lattice diffusion of Pt in fcc Ir
functional: DFT-PBEsol
remark: the same calculation in r2SCAN missed its lab check
Pt–V pair migration energy (Ir sites): 2.79 eV